DFT results

amorphous In-Ga-O with In:Ga = 3:1, O atom (bonded to 3 In; to 4 In without the defect; 1.80 Å from the defect) at interstitial H (charge +1; as a hydroxyl; nearest metals In at 2.7 Å, In at 2.8 Å, In at 2.8 Å, In at 3.0 Å and In at 3.0 Å) | DFT-r2SCAN (remark: not checked against measurements; a learned potential made the glass; includes a lasting rearrangement of the glass; without the cell's charged background, about 0.2 eV higher per unit of positive charge; with the core hole its sign may differ) | O 1s XPS binding energy shift (initial-state approximation) referenced to the mean of all O sites in the defect-free film -0.17 eV | initial-state ΔBE(O 1s) vs. the same atom without the defect -0.21 eV
amorphous Ga-Zn-O with Ga:Zn = 5:1, O atom (of a hydroxyl; neighbours Ga at 2.08 Å (which has 5 O), Ga at 2.10 Å (5 O), Ga at 2.14 Å (5 O); H at 0.970 Å; 0.97 Å from the defect) at interstitial H (charge +1; as a hydroxyl; nearest metals Ga at 2.5 Å, Ga at 2.5 Å, Zn at 2.5 Å, Zn at 2.5 Å and Ga at 2.6 Å) | DFT-r2SCAN (remark: not checked against measurements; a learned potential made the glass; includes a lasting rearrangement of the glass; without the cell's charged background, about 0.2 eV higher per unit of positive charge; with the core hole its sign may differ) | O 1s XPS binding energy shift (initial-state approximation) referenced to the mean of all O sites in the defect-free film 1.11 eV | initial-state ΔBE(O 1s) vs. the same atom without the defect 1.01 eV
amorphous InGaZnO₄, O atom (bonded to 1 Ga and 2 Zn; 3.18 Å from the defect) at an O vacancy holding one H (charge +1; as H on metal; the missing O was bonded to 3 In and 1 Zn; nearest metals Zn at 1.8 Å, In at 2.2 Å, In at 2.3 Å, In at 2.5 Å and Zn at 3.0 Å) | DFT-r2SCAN (remark: not checked against measurements; a learned potential made the glass; without the cell's charged background, about 0.2 eV higher per unit of positive charge; with the core hole its sign may differ) | O 1s XPS binding energy shift (initial-state approximation) referenced to the mean of all O sites in the defect-free film 0.42 eV | initial-state ΔBE(O 1s) vs. the same atom without the defect -0.01 eV
amorphous In-Ga-Zn oxide (In:Ga:Zn = 5:1:3), O atom (bonded to 3 In and 1 Zn; 2.80 Å from the defect) at an O vacancy (charge 0; the missing O was bonded to 4 In; nearest metals In at 1.7 Å, In at 1.9 Å, In at 2.1 Å, In at 2.6 Å and Zn at 3.2 Å) | DFT-r2SCAN (remark: not checked against measurements; a learned potential made the glass; it may ionize in a larger cell; with the core hole its sign may differ) | O 1s XPS binding energy shift (initial-state approximation) referenced to the mean of all O sites in the defect-free film 0.13 eV | initial-state ΔBE(O 1s) vs. the same atom without the defect 0.03 eV
amorphous In-Zn-O with In:Zn = 1:3, O atom (bonded to 1 In and 3 Zn; 2.85 Å from the defect) at interstitial H (charge +1; as a hydroxyl; nearest metals Zn at 2.3 Å, In at 2.7 Å, Zn at 2.7 Å, Zn at 2.8 Å and In at 2.8 Å) | DFT-r2SCAN (remark: not checked against measurements; a learned potential made the glass; without the cell's charged background, about 0.2 eV higher per unit of positive charge; with the core hole its sign may differ) | O 1s XPS binding energy shift (initial-state approximation) referenced to the mean of all O sites in the defect-free film 0.11 eV | initial-state ΔBE(O 1s) vs. the same atom without the defect 0.04 eV
amorphous 1:1:2 indium-gallium-zinc oxide, O atom (bonded to 1 In and 2 Ga; 2.79 Å from the defect) at an O vacancy (charge 0; the missing O was bonded to 1 In, 1 Ga and 2 Zn; nearest metals Ga at 1.7 Å, Zn at 1.7 Å, In at 1.8 Å, Zn at 2.3 Å and In at 3.4 Å) | DFT-r2SCAN (remark: not checked against measurements; a learned potential made the glass; with the core hole its sign may differ) | O 1s XPS binding energy shift (initial-state approximation) referenced to the mean of all O sites in the defect-free film 0.41 eV | initial-state ΔBE(O 1s) vs. the same atom without the defect 0.07 eV
amorphous 4:1:1 indium-gallium-zinc oxide, O atom (bonded to 3 In and 1 Zn; to 2 In and 1 Zn without the defect; 3.03 Å from the defect) at an O vacancy (charge +2; the missing O was bonded to 3 In and 1 Zn; nearest metals In at 2.4 Å, In at 2.6 Å, Zn at 2.6 Å, In at 2.7 Å and In at 3.3 Å) | DFT-r2SCAN (remark: not checked against measurements; a learned potential made the glass; without the cell's charged background, about 0.2 eV higher per unit of positive charge; with the core hole its sign may differ) | O 1s XPS binding energy shift (initial-state approximation) referenced to the mean of all O sites in the defect-free film 0.05 eV | initial-state ΔBE(O 1s) vs. the same atom without the defect 0.50 eV
amorphous 4:2:3 indium-gallium-zinc oxide, O atom (bonded to 2 In and 1 Ga; 3.35 Å from the defect) at an O vacancy (charge +2; the missing O was bonded to 4 In; nearest metals In at 2.3 Å, In at 2.3 Å, In at 2.6 Å, In at 2.6 Å and In at 3.3 Å) | DFT-r2SCAN (remark: not checked against measurements; a learned potential made the glass; without the cell's charged background, about 0.2 eV higher per unit of positive charge; with the core hole its sign may differ) | O 1s XPS binding energy shift (initial-state approximation) referenced to the mean of all O sites in the defect-free film 0.30 eV | initial-state ΔBE(O 1s) vs. the same atom without the defect 0.26 eV
amorphous Ga-Zn-O with Ga:Zn = 1:2, O atom (bonded to 1 Ga and 3 Zn; 2.85 Å from the defect) (the higher in shift of 2 such) at an O vacancy holding two H (charge +2; as one H on metal and a hydroxyl; the missing O was bonded to 2 Ga and 1 Zn; nearest metals Ga at 1.8 Å, Ga at 1.9 Å, Zn at 2.3 Å, Zn at 2.7 Å and Zn at 3.6 Å) | DFT-r2SCAN (remark: not checked against measurements; a learned potential made the glass; without the cell's charged background, about 0.2 eV higher per unit of positive charge; with the core hole its sign may differ) | O 1s XPS binding energy shift (initial-state approximation) referenced to the mean of all O sites in the defect-free film 0.93 eV | initial-state ΔBE(O 1s) vs. the same atom without the defect 0.44 eV
amorphous In-Ga-O with In:Ga = 1:1, O atom (bonded to 2 In and 1 Ga; 3.52 Å from the defect) at an O vacancy holding one H (charge -1; as H on metal; the missing O was bonded to 3 In; nearest metals In at 1.7 Å, In at 1.9 Å, In at 2.4 Å, Ga at 3.4 Å and In at 3.4 Å) | DFT-r2SCAN (remark: not checked against measurements; a learned potential made the glass; metals trap two of the electrons, and in HSE06 such forms are almost never as stable as charge +1; without the cell's charged background, about 0.2 eV higher per unit of positive charge; with the core hole its sign may differ) | O 1s XPS binding energy shift (initial-state approximation) referenced to the mean of all O sites in the defect-free film -0.58 eV | initial-state ΔBE(O 1s) vs. the same atom without the defect -0.13 eV
amorphous 1:3:2 indium-gallium-zinc oxide, O atom (bonded to 2 Ga; to 3 Ga without the defect; 2.14 Å from the defect) at interstitial H (charge +1; as a hydroxyl; nearest metals Ga at 2.5 Å, Zn at 2.7 Å, In at 2.8 Å, Ga at 3.4 Å and Ga at 3.4 Å) | DFT-r2SCAN (remark: not checked against measurements; a learned potential made the glass; without the cell's charged background, about 0.2 eV higher per unit of positive charge; with the core hole its sign may differ) | O 1s XPS binding energy shift (initial-state approximation) referenced to the mean of all O sites in the defect-free film -0.58 eV | initial-state ΔBE(O 1s) vs. the same atom without the defect -0.26 eV
amorphous 2:2:1 indium-gallium-zinc oxide, O atom (bonded to 1 In, 1 Ga and 1 Zn; 2.79 Å from the defect) at interstitial H (charge -1; as a hydroxyl; nearest metals Ga at 2.4 Å, In at 2.6 Å, In at 2.6 Å, In at 2.6 Å and In at 2.9 Å) | DFT-r2SCAN (remark: not checked against measurements; a learned potential made the glass; it may ionize in a larger cell; metals trap two of the electrons, and in HSE06 such forms are almost never as stable as charge +1; without the cell's charged background, about 0.2 eV higher per unit of positive charge; with the core hole its sign may differ) | O 1s XPS binding energy shift (initial-state approximation) referenced to the mean of all O sites in the defect-free film -0.48 eV | initial-state ΔBE(O 1s) vs. the same atom without the defect -0.04 eV